{"formula": "YPdAl4Ge2 (yttrium palladium aluminum germanide)", "sg": "No. 166", "xc": "DFT (r2SCAN)", "number of 4s electrons per germanium atom in filled states": 1.3, "occupied Ge 4s band center relative to the Fermi level [eV]": -9.12, "number of 4p electrons per germanium atom in filled states": 3.2, "occupied Ge 4p band center relative to the Fermi level [eV]": -3.09}